crystal  symmetry  system  method  remark  result
ZrNi2Si2  P4/nmm  W_Zr, on 1 of 8 sublattice sites  mBEEF  -  density of states within about 0.4 eV of the Fermi level 0.457 states/eV per atom
Sc2PdPt8Bi  I4/mmm  two solute atoms far from each other  r²SCAN+SOC  -  density of states within about 0.4 eV of the Fermi level 0.488 states/eV per atom
Y2RhGa6  P-3  N_i^{0}, supercell of 27 atoms  rMS-RPBEl  -  density of states within about 0.4 eV of the Fermi level 0.413 states/eV per atom
B2 cobalt monosilicide  -  Ti_Co, dopant: Ti, 6.25%  r²SCAN  doubtful  density of states within about 0.4 eV of the Fermi level 0.314 states/eV per atom; spin polarisation near the Fermi level -7.64 %; net spin moment of the cell 11.05 μB; largest spin moment on one atom 0.951 μB
VMn2Al5  I4/mmm  Cd substituting for Mn, 1 in 8  GGA-PBEsol  -  density of states within about 0.4 eV of the Fermi level 0.544 states/eV per atom; spin polarisation near the Fermi level -21.40 %; largest spin moment on one atom 2.281 μB
Ti3PtO  I4/mcm  V_Ti^{0} (14-fold site), supercell of 40 atoms  BLYP  -  density of states within about 0.4 eV of the Fermi level 0.910 states/eV per atom
Hf2VS3Se3  P1  -  DFT-LDA  -  density of states within about 0.4 eV of the Fermi level 0.459 states/eV per atom; spin polarisation near the Fermi level 67.44 %; largest spin moment on one atom 1.097 μB
Sc7RuN8  P4/mmm  two solute atoms far from each other  TASK  -  density of states within about 0.4 eV of the Fermi level 0.163 states/eV per atom; spin polarisation near the Fermi level -58.87 %; net spin moment of the cell 2.002 μB; largest spin moment on one atom 0.756 μB
Y4Ni2SnGe4  P-1  -  r²SCAN  -  density of states within about 0.4 eV of the Fermi level 0.428 states/eV per atom
TiPdGe  P-62m  -  DFT-LDA  doubtful: the average over energy may be far from the value at the Fermi level itself, and can even change the other way  density of states within about 0.4 eV of the Fermi level 0.666 states/eV per atom
B2 VRu  -  -  HSE  -  density of states within about 0.4 eV of the Fermi level 1.155 states/eV per atom
Ba3PdSn3  P-1  neutral H interstitial, 28-atom cell  GGA-PBEsol  -  density of states within about 0.4 eV of the Fermi level 0.575 states/eV per atom
Ni6BSi2  P31m  -  HSE  -  density of states within about 0.4 eV of the Fermi level 0.286 states/eV per atom
Sc7Cl12  R-3  Al_Sc (6-fold site), on 1 of 14 sublattice sites  HSE  -  density of states within about 0.4 eV of the Fermi level 0.411 states/eV per atom
Sr2SiGeS6  Fm-3m  -  DFT-LDA  -  density of states within about 0.4 eV of the Fermi level 0.483 states/eV per atom
Rh7Ga  Fm-3m  -  GGA-PBEsol  -  density of states within about 0.4 eV of the Fermi level 1.035 states/eV per atom